Simulation summary

HfTi7N8 (space group Fm-3m) by r2SCAN → shear elastic modulus 193 GPa, elastic modulus (E) 474 GPa
CsSc12As6Te9 (space group P-62m) by r2SCAN+rVV10 → shear elastic modulus 19 GPa, elastic modulus (E) 47 GPa
Zr5ZnSb2 (space group C2) by r2SCAN+rVV10 → shear elastic modulus 58 GPa, elastic modulus (E) 149 GPa
Ti5NbN4 (space group Pmmm) by r2SCAN → shear elastic modulus 114 GPa, elastic modulus (E) 292 GPa
DyMgB5O10 (space group P2_1/c) by r2SCAN → shear elastic modulus 76 GPa, elastic modulus (E) 198 GPa
CoTiO3 (space group R-3) by r2SCAN+U → shear elastic modulus 77 GPa, elastic modulus (E) 204 GPa
CsRbY2Ti3O10 (space group P-1) by r2SCAN → shear elastic modulus 42 GPa, elastic modulus (E) 101 GPa
Rb2Sn2O3 (space group I2_13) by r2SCAN+rVV10 → shear elastic modulus 17 GPa, elastic modulus (E) 43 GPa
LiBaSb (space group P6_3/mmc) by r2SCAN → shear elastic modulus 25 GPa, elastic modulus (E) 60 GPa
CuMn2AlO6 (space group P1) by r2SCAN+U → shear elastic modulus 97 GPa, elastic modulus (E) 249 GPa
Li2HgS2 (space group Pna2_1) by r2SCAN+rVV10 → shear elastic modulus 10 GPa, elastic modulus (E) 25 GPa
TiW2Au (space group P4/nmm) by r2SCAN → shear elastic modulus 105 GPa, elastic modulus (E) 272 GPa
MgZr3CN3 (space group Pm-3m) by r2SCAN → shear elastic modulus 179 GPa, elastic modulus (E) 428 GPa
Pt5Hg2AlSi7 (space group R3m) by r2SCAN → shear elastic modulus 30 GPa, elastic modulus (E) 83 GPa
ordered Mg0.6Zn0.4O (space group I4/mmm) by r2SCAN → shear elastic modulus 109 GPa, elastic modulus (E) 270 GPa
Cs3BiS4 (space group Pnma) by r2SCAN → shear elastic modulus 7 GPa, elastic modulus (E) 17 GPa